Crystal  Space group  System  Method  Remark  Result
Ni2Si  Pnma  vacancy-mediated Ag diffusion, substitutional on the Ni site, paired with a Ni vacancy, b < a < c setting  optB86b-vdW on r²SCAN geometries  not checked against measurements; activation energies built on it missed their lab check  migration barrier (along [010]) 1.22 eV; upper bound on the migration barrier (within the (001) plane) 1.36 eV; upper bound on the migration barrier (in all three dimensions) 1.55 eV; top of the highest hop in which the guest moves (above the lowest guest-vacancy pair) 1.21 eV
4H-SiC  -  O_i-P_Si, 4H structure, net charge -1, Cs-symmetric geometry  DFT-r2SCAN  -  bond length P-O (at the defect) 1.780 Å; net spin moment 0 μB
monoclinic ZrO2  P21/c  C on O's site next to Si on Zr's site, charge +3, spin 1/2, on the O site with 3 Zr at a mean 2.09 Å, about C1 symmetry, nucleus: O with 1 C at 1.37 Å and 2 Zr at 2.14 to 2.21 Å, 1.37 Å from the atom with the most spin  DD-PBE0 on HSE06 geometries  -  isotropic ¹⁷O hyperfine coupling a -11.3 MHz; axial ¹⁷O hyperfine coupling b (A∥ = a + 2b) -13.0 MHz; quadrupole coupling eQVzz/h of ¹⁷O -7.42 MHz; net spin on the atom (in its Voronoi cell) 0.078 electrons
N absorbed interstitially just under the (10-11) surface of Ru  -  least tightly bound of 3 adsorbed N per cell (4.5 per nm²), incorporated at its most favorable site 2.15 to 4.3 Å into the slab, with the others kept on the surface  RPBE on rescaled rev-vdW-DF2 geometries  the same calculation in rev-vdW-DF2 missed its lab check on pure metals  energy relative to N on the surface 2.54 eV
the gas-phase protolysis Ta(OH)I4 + H2O → Ta(OH)2I3 + HI  -  -  transition-state theory with Eckart tunneling on ωB97M-V//ωB97X-D3(BJ)  this method missed its lab check on rates  log10 of the rate constant in cm³ molecule⁻¹ s⁻¹ (100 °C, high-pressure limit) -14.7; log10 of the rate constant in cm³ molecule⁻¹ s⁻¹ (200 °C, high-pressure limit) -14.5; log10 of the rate constant in cm³ molecule⁻¹ s⁻¹ (300 °C, high-pressure limit) -14.4; log10 of the rate constant in cm³ molecule⁻¹ s⁻¹ (400 °C, high-pressure limit) -14.3
the transition state of the gas-phase protolysis Ti(OH)3I + H2O → Ti(OH)4 + HI  -  singlet path  ωB97X-D3(BJ)  -  Ti-I distance (breaking bond) 3.68 Å; Ti-I Mayer bond order (breaking bond) 0.12; H-O distance (breaking bond) 1.38 Å; H-O Mayer bond order (breaking bond) 0.25; Ti-O distance (forming bond) 1.91 Å; Ti-O Mayer bond order (forming bond) 0.73
diamond cubic Si  Fd-3m  Cl_Si defect, charge 0, spin 1/2, about C1 symmetry, nucleus: Si with 4 Si at 2.35 to 2.36 Å, 3.65 Å from the atom with the most spin  r²SCAN on HSE06 geometries  may be spin-contaminated  net spin on the atom (in its Voronoi cell) 0.025 electrons
an extra W atom in organosilicate glass (SiCOH) with CH2 as a quarter of its bridges  -  charge +3, Fermi level at mid-gap, mean over cells' lowest sites  HSE06 on r²SCAN geometries  not checked against measurements; the glass is a bond-switching model  solution energy (against a free W atom) 2.82 eV
bare W(110)  -  reaction Ti(NMe2)3* → Ti(NMe2)2* + NMe2* (further dissociation; following Ti(NMe2)4 → Ti(NMe2)3* + NMe2*; the grafted Ti is bonded to four W of the surface), 1.13 nm² cell  transition-state theory on r²SCAN+rVV10  not checked against measurements  log10 of the rate constant of crossing the barrier in s⁻¹ (100 °C) 7.9; log10 of the rate constant of crossing the barrier in s⁻¹ (200 °C) 9.0; log10 of the rate constant of crossing the barrier in s⁻¹ (300 °C) 9.6; log10 of the rate constant of crossing the barrier in s⁻¹ (400 °C) 10.1
Si2H6 on OH/H-terminated Ge(100)-(2×1), one of each per dimer, with the OH groups all on one side of the dimer row  -  0.78 intact molecules per nm²  r²SCAN+rVV10  at best metastable, as a reacted form is lower in r2SCAN+rVV10  deformation energy of the surface 0.07 eV; deformation energy of the adsorbate 0.07 eV; interaction energy of the deformed adsorbate and surface -0.61 eV; nonlocal dispersion term of the adsorption energy -0.28 eV
the aqueous cleavage of the Mo-N bond of MoO2(OH)-NHMoO2OH (a cluster model of the oxidised surface of a nitride of Mo) by water  -  3 further explicit waters, in pure water, hydrolysis  r²SCAN-D4/SMD//B3LYP-D4  this method missed its lab check; the change with temperature is unreliable; the metal has fewer neighbors than in many solids, so may react far more easily than its film; the metal may hold too few waters; ωB97M-V's barriers on metals are below measured ones; forms with a further bridge, which can be much lower, were left out  log10 of the Eyring rate per bond in s⁻¹ (80 °C, in pure water) 11.8; log10 of the Eyring rate per bond in s⁻¹ (160 °C, in pure water) 12.0
a free-standing (111) film of 6 cation layers cut from monoclinic (P21/c) Hf0.5Zr0.5O2  -  Hf and Zr in alternate planes, bare, doped with 2 N for O and 1 O vacancy per 49 Å² cell, dopants in the second cation layer  LDA on r²SCAN+rVV10 geometries  the same calculation in r2SCAN+rVV10 missed its lab check; includes a lasting rearrangement of the host  segregation energy from the film's middle (negative if favorable) -0.360 eV per N